Simulation summary

We ran PBE on Al1 Ga1 N5 Sc3 (space group Imm2, #44) (under biaxial strain of +2.25% in the (010) plane) and found that its strain energy E_s is 12.56 meV/atom and its average in-plane stress (tensile positive) is 8.006 GPa. We ran PBE on Cd5S2SeTe2 (space group I-4m2) (+2.4% uniaxial strain along [001], other dimensions held) and found that its strain energy E_s is 2.766 meV/atom and its uniaxial tensile stress (negative in compression) is 1.230 GPa. When InN (indium nitride) (under biaxial strain of -4.5% in the (10-10) plane) is calculated with AM05, the strain energy E_s is 39.83 meV/atom and the average in-plane stress (tensile positive) is -9.136 GPa. When Al1 Ga2 In1 O6 (space group R3, #146) (-1.5% [0001] uniaxial strain) is calculated with MACE-MPA-0 (machine-learned potential), the strain energy E_s is 1.764 meV/atom and the uniaxial tensile stress (negative in compression) is -3.626 GPa. We ran GFN1-xTB (tight binding) on TiO2 (titanium dioxide) (space group P3_121, #152) (+3.6% biaxial strain in (0001), no Poisson relaxation) and found that its strain energy E_s is 16.10 meV/atom and its average in-plane stress (tensile positive) is 4.010 GPa. We ran SevenNet-0 (machine-learned potential) on BaTiO3 (barium titanate) (space group Amm2, #38) ([010] axis strained by +3%, remaining dimensions unchanged) and found that its strain energy E_s is 6.479 meV/atom and its uniaxial tensile stress (negative in compression) is 4.869 GPa. When monoclinic indium monoselenide (space group C2/m, #12) (+3.6% biaxial strain in (001), no Poisson relaxation) is calculated with PET-MAD-S 1.6+D3(BJ) (machine-learned potential) (remark: doubtful: it relaxed to a cell whose proportions differ from the given one's by over 8%), the strain energy E_s is 25.30 meV/atom and the average in-plane stress (tensile positive) is 3.869 GPa. We ran PBE on C1 Cr2 Fe2 (space group P4/mmm, #123) (+2% [001] uniaxial strain) (remark: doubtful) and found that its strain energy E_s is 6.523 meV/atom and its uniaxial tensile stress (negative in compression) is 10.41 GPa.